Simulation summary

Q: What does DFT (r2SCAN) give for hexagonal Sn₃NbTa₂Se₆ (No. 189)?
A: The formation enthalpy is -0.70 eV per atom.